Calculated properties

SiHF on Si-terminated CoSi2(111) was studied in RPBE//rev-vdW-DF2 (remark: the same calculation in rev-vdW-DF2 missed its lab check), where its formation energy E_f with respect to gaseous HF, SiH4 and H2 equals -1.49 eV.

the second transition state in the aqueous cleavage of the Ge-Cl bond of Ge(OH)3-Cl by F⁻ (3 further explicit waters, etchant at 1 mol/L, associative path; at this point: Ge-Cl breaks) was studied in B3LYP-D4/C-PCM, where its length of the Ge–Cl bond to the leaving group equals 2.923 Å and its magnitude of the imaginary wavenumber equals 66 1/cm.

Nb replacing Zr at the I2 fault, (0001) plane, in zirconium (Zr) [P63/mmc] was studied in r2SCAN, where its nearest-neighbour distance of Nb at the site closest to the fault plane equals 3.13 Å, its shortest interatomic distance to Nb at a site far from the fault equals 3.142 Å and its relaxation volume Ω_rel in the bulk-like region distant from the fault equals -5.7 Å3.

wurtzite AlN with Gd on 33.3% of the cation sites ((0001) film at -1% biaxial strain, one quasi-random Al32Gd16N48 cell) was studied in LDA (remark: not checked against measurements), where its longitudinal wave velocity along the c axis at constant electric displacement equals 6.87 km s⁻¹.